Simulation summary

compound  symmetry  system  method  remark  result  experiment
CaAuP  P63/mmc  Si substituting for P, 1 in 8  r2SCAN meta-GGA  -  lattice parameter a 4.242 Å; lattice parameter c 8.076 Å; average distance from the dopant site to its 3 nearest neighbors 2.409 Å; volumetric strain based on volume per atom 0.617 %  -
Al4CuIr2  R-3m, no. 166  -  r2SCAN meta-GGA  -  lattice parameter a 4.212 Å; lattice parameter c 19.96 Å  -
AlGa4As5  Cm, no. 8  -  r2SCAN meta-GGA  -  lattice parameter a 6.943 Å; lattice constant b 20.05 Å; lattice parameter c 4.009 Å  -
Al2Co2RhIrTi2  P-4m2, no. 115  Co-site Fe (FeCo) (site 1 of 2), 1 of 8 replaced  DFT (PBEsol)  -  lattice parameter a 4.199 Å; lattice parameter c 5.928 Å; average distance from the dopant site to its 8 nearest neighbors 2.558 Å; volumetric strain based on volume per atom -0.169 %  -
AlGaZr4  P4/mcc, no. 124  -  r2SCAN meta-GGA  -  lattice parameter a 6.756 Å; lattice parameter c 5.439 Å  -
D03 GaFe3  Fm-3m, no. 225  Ga-site Ti (TiGa), 1 of 8 replaced  r2SCAN meta-GGA  doubtful  lattice parameter a 5.807 Å; average distance from the dopant site to its 8 nearest neighbors 2.496 Å; volumetric strain based on volume per atom 0.641 %  -
Cd6SSe4Te  C2  -  HSE06 hybrid DFT  -  lattice parameter a 13.78 Å; lattice constant b 6.169 Å; lattice parameter c 8.730 Å; density ρ 5.424 g cm⁻³; average nearest-neighbor distance ⟨dNN⟩ 2.634 Å; ∠(a, c) of the conventional cell 108.4 °  -
MnRaTeO6  P312, no. 149  -  r2SCAN meta-GGA  -  lattice parameter a 5.123 Å; lattice parameter c 6.007 Å  -
TiGeO4  Pmmm, no. 47  -  HSE06 hybrid DFT  -  lattice parameter a 2.895 Å; lattice constant b 6.378 Å; lattice parameter c 6.381 Å  -
hexagonal GaTe  P63/mmc  -  r2SCAN+D3(BJ)  -  lattice parameter a 4.068 Å; lattice parameter c 17.01 Å  a = 4.06, c = 16.96 Å (GaS type)
Sc4C3  I-43d  Rh substituting for Sc, 1 in 16  HSE06 hybrid DFT  -  lattice parameter a 7.138 Å; average distance from the dopant site to its 3 nearest neighbors 2.273 Å; volumetric strain based on volume per atom -2.780 %  -
Sn2Ta  P3_112, no. 151  Sn-site Bi (BiSn), 1 of 18 replaced  r2SCAN meta-GGA  -  lattice parameter a 5.391 Å; lattice parameter c 7.421 Å; average distance from the dopant site to its 10 nearest neighbors 3.074 Å; volumetric strain based on volume per atom 0.960 %  -